According to WC, rhombohedral Hf$_4$N$_3$ (No. 166) (+1.5% biaxial strain parallel to (0001)) has a density of states within about 0.2 eV of the Fermi energy of 0.377 states/eV per atom.
At the SevenNet-l3i5 (machine-learned potential) level, LiSc2RuO6 (C2/m) shows an enthalpy of formation of -2.31 eV per atom.
At the B3PW91 level, monoclinic MgSnP$_2$O$_8$ (No. 12) (-0.5% biaxial strain parallel to (010)) shows a theoretical energy band gap of 5.17 eV.
At the PBEsol level, La2SiO5 (C2/c) (-3% biaxial strain in the (001) plane) (remark: without LO-TO splitting) shows a maximum zone-center phonon frequency (no LO-TO splitting) of 945 cm-1.
According to PBEsol, orthorhombic Ta$_4$CoNi (No. 67) has an enthalpy of formation of -0.26 eV per atom.
According to LDA, ordered CdSe₀.₂₅Te₀.₂₅S₀.₅ (Amm2) ((100) plane strained biaxially by +1.6%) has a total energy per atom referenced to zero strain of 3.694 meV/atom and a mean in-plane stress (negative in compression) of 1.306 GPa.
At the r²SCAN level, trigonal RbRaF$_6$ (No. 147) shows a theoretical energy band gap of 0.00 eV.
According to EAM (force field), tetragonal Ta$_3$Ni$_4$ (No. 139) (+2% uniaxial deformation along [100], cell otherwise fixed) has a total energy per atom referenced to zero strain of 2.009 meV/atom and a uniaxial stress σ (positive in tension) of 2.368 GPa.
According to PBEsol+SOC, tetragonal MnCo$_4$Al$_5$ (No. 123) (+1.5% uniaxial strain parallel to [100]) has a density of states within about 0.2 eV of the Fermi energy of 0.489 states/eV per atom, a highest spin moment of any atom of 1.927 μ_B and a maximum absolute local orbital moment of 0.019 μ_B.
At the HSE06 level, monoclinic In$_5$P$_2$As$_2$Sb (No. 5) shows a theoretical energy band gap of 0.66 eV.
At the mBEEF level, orthorhombic FeNi$_5$ (No. 65) (+4.5% uniaxial strain parallel to [001]) shows a magnetization M of 1.11 μ_B/atom.
At the HSE12 level, rhombohedral Mg$_3$Cd$_4$Se$_7$ (No. 160) shows a V/N of 27.7 A^3/atom.